Computed values

We ran HSE06 on r²SCAN geometries on an O atom (bonded to 1 Ga and 3 Zn; 3.91 Å from the defect) at interstitial H (charge -1; as a hydroxyl; nearest metals Zn at 2.4 Å, Zn at 2.5 Å, Ga at 2.6 Å, Zn at 2.7 Å and Ga at 3.2 Å) in amorphous Ga-Zn oxide (Ga:Zn = 1:2) (remark: such values missed their lab check; a learned potential made the glass; the structure isn't a minimum in HSE06; metals trap two of the electrons, and in HSE06 such forms are almost never as stable as charge +1; includes a lasting rearrangement of the glass) and found that its ¹⁷O C_Q is -1.98 MHz.

We ran HSE06 on r²SCAN geometries on an O atom (bonded to 2 In and 1 Ga; 3.80 Å from the defect) at interstitial H (charge -1; as a hydroxyl; nearest metals Ga at 2.5 Å, In at 2.6 Å, In at 2.7 Å, Ga at 2.8 Å and In at 3.5 Å) in amorphous In-Ga oxide (In:Ga = 2:1) (remark: such values missed their lab check; a learned potential made the glass; it may ionize in a larger cell; metals trap two of the electrons, and in HSE06 such forms are almost never as stable as charge +1; the sign means little, as η is near 1) and found that its ¹⁷O C_Q is -4.92 MHz.

We ran DFT (r2SCAN) on an O atom (of a hydroxyl; neighbours Ga at 1.83 Å (which has 4 O), In at 2.19 Å (6 O); H at 0.974 Å; 0.97 Å from the defect) at interstitial H (charge -1; as a hydroxyl; nearest metals Ga at 2.5 Å, In at 2.7 Å, Ga at 2.8 Å, Ga at 3.0 Å and In at 3.1 Å) in amorphous indium gallium oxide with an atomic In:Ga ratio of 1:2 (remark: such values missed their lab check; a learned potential made the glass; metals trap two of the electrons, and in HSE06 such forms are almost never as stable as charge +1; the sign means little, as η is near 1) and found that its ¹⁷O C_Q is -6.72 MHz and its EFG asymmetry parameter η is 0.92.

When an O atom (bonded to 4 Ga; 2.68 Å from the defect) at an O vacancy (charge 0; the missing O was bonded to 1 In and 2 Ga; nearest metals Ga at 1.4 Å, In at 2.0 Å, Ga at 2.7 Å, Ga at 2.9 Å and Ga at 3.3 Å) in amorphous In-Ga oxide (In:Ga = 1:5) is calculated with HSE06 on r²SCAN geometries (remark: such values missed their lab check; a learned potential made the glass; the sign means little, as η is near 1), the ¹⁷O C_Q is -2.69 MHz.

We ran DFT (r2SCAN) on an O atom (bonded to 3 In and 1 Zn; 3.14 Å from the defect) at interstitial H (charge +1; as a hydroxyl; nearest metals Zn at 2.4 Å, In at 2.6 Å, In at 2.8 Å, In at 2.8 Å and In at 3.4 Å) in amorphous indium zinc oxide with an atomic In:Zn ratio of 2:1 (remark: such values missed their lab check; a learned potential made the glass; includes a lasting rearrangement of the glass; the sign means little, as η is near 1) and found that its ¹⁷O C_Q is 3.42 MHz and its EFG asymmetry parameter η is 0.91.

When an O atom (bonded to 2 Ga and 1 Zn; 2.64 Å from the defect) at an O vacancy holding one H (charge +1; as H on metal; the missing O was bonded to 2 Ga and 1 Zn; nearest metals Ga at 1.7 Å, Ga at 2.2 Å, Zn at 2.7 Å, Ga at 2.9 Å and Ga at 3.5 Å) in amorphous In-Ga-Zn oxide (In:Ga:Zn = 1:4:1) is calculated with DFT (r2SCAN) (remark: such values missed their lab check; a learned potential made the glass), the ¹⁷O C_Q is 5.46 MHz and the EFG asymmetry parameter η is 0.44.

We ran HSE06 on r²SCAN geometries on an O atom (bonded to 1 Ga and 2 Zn; 3.81 Å from the defect) at interstitial H (charge -1; as H on metal; nearest metals Zn at 1.6 Å, Zn at 1.8 Å, Zn at 3.1 Å, Zn at 3.2 Å and Ga at 3.3 Å) in amorphous gallium zinc oxide with an atomic Ga:Zn ratio of 1:5 (remark: such values missed their lab check; a learned potential made the glass; usually not the lowest form at this charge) and found that its ¹⁷O C_Q is 5.06 MHz.

We ran DFT (r2SCAN) on an O atom (bonded to 2 Ga and 1 Zn at 1.83 to 1.88 Å) in amorphous Ga-Zn oxide (Ga:Zn = 5:1) (defect-free, quenched sample 8) (remark: such values missed their lab check; a learned potential made the glass) and found that its ¹⁷O C_Q is 4.77 MHz and its EFG asymmetry parameter η is 0.29.

When an O atom (bonded to 1 Ga and 2 Zn; 2.74 Å from the defect) at an O vacancy with one H 4.4 Å away (charge +1; as H on metal; the missing O was bonded to 2 Ga and 1 Zn; the metals nearest to the vacant site are Ga at 1.8 Å, Ga at 2.0 Å, Zn at 2.7 Å, Zn at 2.9 Å and Zn at 3.2 Å) in amorphous InGaZnO4 quenched at 3 K/ps is calculated with HSE06 on r²SCAN geometries (remark: such values missed their lab check; a learned potential made the glass), the ¹⁷O C_Q is 5.52 MHz.

When an O atom (bonded to 2 Ga and 1 Zn at 1.82 to 2.09 Å) in In-Ga-Zn oxide (amorphous, 2:1:3 metal atomic ratio) (pristine structure from quench run 7) is calculated with DFT (r2SCAN) (remark: such values missed their lab check; a learned potential made the glass), the ¹⁷O C_Q is 5.49 MHz and the EFG asymmetry parameter η is 0.73.

We ran DFT (r2SCAN) on an O atom (bonded to 1 Ga and 2 Zn at 1.81 to 1.93 Å) in amorphous Ga-Zn oxide (Ga:Zn = 1:1) (defect-free, quenched sample 4) (remark: such values missed their lab check; a learned potential made the glass) and found that its ¹⁷O C_Q is 5.00 MHz and its EFG asymmetry parameter η is 0.53.

When an O atom (bonded to 2 Ga and 1 Zn; 2.95 Å from the defect) at an O vacancy holding one H (charge -1; as H on metal; the missing O was bonded to 3 Ga; nearest metals Ga at 1.6 Å, Ga at 1.7 Å, Ga at 2.2 Å, Zn at 3.3 Å and Ga at 3.5 Å) in amorphous gallium zinc oxide with an atomic Ga:Zn ratio of 2:1 is calculated with DFT (r2SCAN) (remark: such values missed their lab check; a learned potential made the glass; metals trap two of the electrons; the sign means little, as η is near 1), the ¹⁷O C_Q is 5.60 MHz and the EFG asymmetry parameter η is 0.98.

When an O atom (bonded to 1 In, 1 Ga and 1 Zn; 3.07 Å from the defect) at an O vacancy (charge +2; the missing O was bonded to 4 In; nearest metals In at 2.2 Å, In at 2.4 Å, In at 2.5 Å, In at 2.5 Å and In at 3.0 Å) in amorphous In-Ga-Zn oxide (In:Ga:Zn = 3:2:1) is calculated with LAK on r²SCAN geometries (remark: such values missed their lab check; a learned potential made the glass), the ¹⁷O C_Q is 3.77 MHz.